DFT results

Sr2In (space group P31m), Mg substituting for In (6-fold site), 1 in 9 | vdW-DF2 (remark: doubtful: it includes the strain energy of another functional's geometry) | substitution energy 1.2 eV
LaPdCuSn2 (space group P21/m), (010) surface, 8.9 Å film | mBEEF (remark: doubtful: it includes the strain energy of another functional's geometry) | surface energy 1.0 J/m2